Simulation summary

| Formula | Case | Method | Remark | Result |
|---|---|---|---|---|
| a shorted capacitor of tetragonal (P4mm) PbZr0.5Ti0.5O3 (001) between Rh(001) electrodes | 17 cation planes thick, ending in PbO, ordered alloy, fcc Rh strained to fit the film, single domain, planes counted from the interface that the polarization points away from | r²SCAN+rVV10 | not checked against measurements; the electrode is strained by up to 6.0%; an interface reacted | mean cation Bader charge in cation plane 7 1.40 e; mean cation Bader charge in cation plane 8 2.45 e; mean cation Bader charge in cation plane 9 1.40 e; mean cation Bader charge in cation plane 10 2.45 e; mean cation Bader charge in cation plane 11 1.40 e; mean cation Bader charge in cation plane 12 2.45 e |
| a shorted capacitor of polar (Pca21) Hf0.5Zr0.5O2 (001) between W(110) electrodes | 8 cation planes thick, ordered alloy, bcc W strained to fit the film, abrupt single-domain model, polarization counted from cubic fluorite, with Mo in place of all the outermost cations and 1 O added for each outermost cation at its top interface, polarized toward the top interface, planes counted from the interface that the polarization points away from | r²SCAN+rVV10 | not checked against measurements | mean cation Bader charge in cation plane 7 2.65 e; mean cation Bader charge in cation plane 8 1.84 e |
| short-circuited TiN(111)/Pca2_1-ZrO₂(001)/TiN(111) heterostructure with each electrode terminated by its Ti plane | 8 cation planes thick, rock-salt TiN strained to fit the film, abrupt single-domain model, polarization counted from cubic fluorite, with 1/2 O added and 1/2 H added for each outermost cation at its top interface, polarized toward the top interface, planes counted from the interface that the polarization points away from | r²SCAN+rVV10 | not checked against measurements | mean cation Bader charge in cation plane 7 2.63 e; mean cation Bader charge in cation plane 8 2.28 e |
| a shorted capacitor of tetragonal (P4mm) KNbO3 (001) between V(001) electrodes | 16 cation planes thick, ending in NbO2 below and KO above, bcc V strained to fit the film, abrupt single-domain model, polarized away from the top interface, reached by spontaneous reversal from the opposite polarity, planes counted from the interface that the polarization points away from | r²SCAN+rVV10 | not checked against measurements; the electrode is strained by up to 5.8% | mean cation Bader charge in cation plane 7 0.83 e; mean cation Bader charge in cation plane 8 2.84 e; mean cation Bader charge in cation plane 9 0.83 e; mean cation Bader charge in cation plane 10 2.84 e; mean cation Bader charge in cation plane 11 0.83 e; mean cation Bader charge in cation plane 12 2.84 e |
| a shorted capacitor of tetragonal (P4mm) PbTiO3 (001) between Ir(001) electrodes | 16 cation planes thick, ending in TiO2 below and PbO above, fcc Ir strained to fit the film, abrupt single-domain model, polarized toward the top interface, planes counted from the interface that the polarization points away from | r²SCAN+rVV10 | not checked against measurements | mean cation Bader charge in cation plane 7 2.28 e; mean cation Bader charge in cation plane 8 1.42 e; mean cation Bader charge in cation plane 9 2.28 e; mean cation Bader charge in cation plane 10 1.42 e; mean cation Bader charge in cation plane 11 2.28 e; mean cation Bader charge in cation plane 12 1.42 e |
| a shorted capacitor of tetragonal (P4mm) KNbO3 (001) between Rh(001) electrodes | 16 cation planes thick, ending in NbO2 below and KO above, fcc Rh strained to fit the film, abrupt single-domain model, polarized toward the top interface, reached by spontaneous reversal from the opposite polarity, planes counted from the interface that the polarization points away from | r²SCAN+rVV10 | not checked against measurements | mean cation Bader charge in cation plane 7 2.85 e; mean cation Bader charge in cation plane 8 0.83 e; mean cation Bader charge in cation plane 9 2.85 e; mean cation Bader charge in cation plane 10 0.83 e; mean cation Bader charge in cation plane 11 2.85 e; mean cation Bader charge in cation plane 12 0.83 e |
| a shorted capacitor of polar (Pca21) Hf0.5Zr0.5O2 (001) between Ta-ended TaN(111) electrodes | 8 cation planes thick, ordered alloy, rock-salt TaN strained to fit the film, abrupt single-domain model, polarization counted from cubic fluorite, with 1 O removed for each outermost cation at its top interface, polarized toward the top interface, planes counted from the interface that the polarization points away from | r²SCAN+rVV10 | not checked against measurements; an electrode reconstructed | mean cation Bader charge in cation plane 7 2.63 e; mean cation Bader charge in cation plane 8 1.76 e |
| polar tetragonal (P4mm) BaTiO₃(001) slab between the (001) faces of two short-circuited platinum electrodes | N = 25 cation planes, BaO-terminated, fcc Pt with the film's in-plane lattice constant, sharp-interface single-domain model, plane 1 at the interface the polarization vector points away from | r²SCAN+rVV10 | not checked against measurements | mean cation Bader charge in cation plane 7 1.56 e; mean cation Bader charge in cation plane 8 2.28 e; mean cation Bader charge in cation plane 9 1.56 e; mean cation Bader charge in cation plane 10 2.28 e; mean cation Bader charge in cation plane 11 1.56 e; mean cation Bader charge in cation plane 12 2.28 e |
| shorted capacitor of wurtzite Al0.67Sc0.33N (0001) on Mo(110) and under Ru(0001) | 8 cation planes thick, ordered alloy with zigzag chains of the rarer cation, bcc Mo and hcp Ru strained to fit the film, abrupt single-domain model, polarized toward the top interface, planes counted from the interface that the polarization points away from | r²SCAN+rVV10 | not checked against measurements | mean cation Bader charge in cation plane 7 2.22 e; mean cation Bader charge in cation plane 8 2.10 e |
| shorted FeCAP made of (001)-oriented Pca21 ZrO₂ and Mo(110) electrodes | 8 cation planes thick, bcc Mo strained to fit the film, abrupt single-domain model, polarization counted from cubic fluorite, with 1/2 O added and 1/2 H added for each outermost cation at its top interface, polarized away from the top interface, planes counted from the interface that the polarization points away from | r²SCAN+rVV10 | not checked against measurements | mean cation Bader charge in cation plane 7 2.67 e; mean cation Bader charge in cation plane 8 2.26 e |
| wurtzite-type AlN(0001) layer contacted on both sides by grounded MoSi₂(110) electrodes | 8 cation planes thick, tetragonal MoSi2 strained to fit the film, abrupt single-domain model, polarized from bottom to top, with one N vacancy in the outermost layer at the bottom interface, one per 75 Å², neutral cell, planes counted from the interface that the polarization points away from | r²SCAN+rVV10 | not checked against measurements; an electrode reconstructed | mean cation Bader charge in cation plane 7 2.40 e; mean cation Bader charge in cation plane 8 2.25 e |
| Mo(110)/wz-Al₀.₆₇Sc₀.₃₃N(0001)/Mo(110) heterostructure under short-circuit conditions | 8 cation planes thick, ordered alloy with zigzag chains of the rarer cation, bcc Mo strained to fit the film, abrupt single-domain model, with Al in place of the metal of the electrode's first plane at its top interface, polarized toward the top interface, planes counted from the interface that the polarization points away from | r²SCAN+rVV10 | not checked against measurements; an electrode reconstructed | mean cation Bader charge in cation plane 7 2.22 e; mean cation Bader charge in cation plane 8 2.05 e |
| wurtzite-type Al₀.₈₆B₀.₁₄N(0001) layer contacted on both sides by grounded WSi₂(110) electrodes | 8 cation planes thick, ordered alloy with zigzag chains of the rarer cation, tetragonal WSi2 strained to fit the film, single domain, planes counted from the interface that the polarization points away from | r²SCAN+rVV10 | not checked against measurements; an interface reacted | mean cation Bader charge in cation plane 7 2.37 e; mean cation Bader charge in cation plane 8 2.24 e |
| shorted FeCAP made of (001)-oriented Pca21 HfO₂ and Mo(110) electrodes | 8 cation planes thick, bcc Mo strained to fit the film, abrupt single-domain model, polarization counted from cubic fluorite, with 1/2 O removed for each outermost cation at its top interface, polarized away from the top interface, planes counted from the interface that the polarization points away from | r²SCAN+rVV10 | not checked against measurements | mean cation Bader charge in cation plane 7 2.65 e; mean cation Bader charge in cation plane 8 2.29 e |
| short-circuited TiN(111)/Pca2_1-Hf₀.₅Zr₀.₅O₂(001)/TiN(111) heterostructure with each electrode terminated by its Ti plane | 8 cation planes thick, ordered alloy, rock-salt TiN strained to fit the film, abrupt single-domain model, polarization counted from cubic fluorite, with Ta in place of the metal of the electrode's first plane at its top interface, polarized toward the top interface, planes counted from the interface that the polarization points away from | r²SCAN+rVV10 | not checked against measurements | mean cation Bader charge in cation plane 7 2.66 e; mean cation Bader charge in cation plane 8 2.13 e |
| shorted FeCAP made of (001)-oriented Pca21 Hf₀.₅Zr₀.₅O₂ and Ru(0001) electrodes | 8 cation planes thick, ordered alloy, hcp Ru strained to fit the film, abrupt single-domain model, polarization counted from cubic fluorite, polarized from bottom to top, with one O moved from the film's outermost layer into the electrode at the top interface, one per 79 Å², neutral cell, planes counted from the interface that the polarization points away from | r²SCAN+rVV10 | not checked against measurements; the electrode is strained by up to 5.9% | mean cation Bader charge in cation plane 7 2.67 e; mean cation Bader charge in cation plane 8 2.35 e |